Simulation summary

Task: estimate the PBE result for the (110) surface plane of α-Cr (10.1 Å film) (remark: doubtful).
Answer: mean nearest-neighbour distance 2.407 angstrom, distance between the top and bottom atomic planes of the slab 7.898 angstrom and shortest interatomic contact 2.392 angstrom

Q: What does HSE03 give for As substituting for S (site 2 of 2) in Zn3S2Se [P3m1] (1 in 8) (remark: doubtful)?
A: The net spin magnetization integrated over the cell is 0.000 Bohr magnetons and the largest atomic spin magnetic moment is 0.000 Bohr magnetons.

Q: What does PBEsol give for a neutral Ga-on-As antisite (next to 4 Al) in rhombohedral Al3GaN2As2 [R3m, #160] (32-atom cell, from the pure elements)?
A: The formation energy E_f is 1.1 eV.

Task: estimate the PBEsol result for neutral N in an interstitial position in 2H-TaS2 (24-atom cell, S-rich) (remark: doubtful: it includes the strain energy of another functional's geometry).
Answer: formation energy E_f 0.9 eV